Computed values

Formula & System & Method & Remark & Result \\
\hline
amorphous SiO2 & reaction Si-O + HF → Si-F + H-O of one molecule with one Si-O bond, at one 1.65 Å bond picked for a low product, with the attacked Si bonded to 4 O, and the leaving O to 2 Si at an angle of 157° to the bond, before the molecule comes & r2SCAN+rVV10 & a learned potential made the glass & net atomic charge on the attacked Si (Bader) 3.27 e; Bader effective charge of the departing O atom -1.64 e \\
a-InGaZnO$_4$ model prepared by cooling at 270 K/ps & O atom (bonded to 1 In, 1 Ga and 1 Zn; 1.98 Å from the defect) at interstitial H (charge +1; as a hydroxyl; nearest metals Zn at 2.3 Å, In at 2.5 Å, Zn at 2.8 Å, In at 2.9 Å and Zn at 3.1 Å) & HSE06 on r2SCAN geometries & such values missed their lab check; a learned potential made the glass & electric quadrupole coupling constant C_Q of the O-17 nucleus 5.03 MHz \\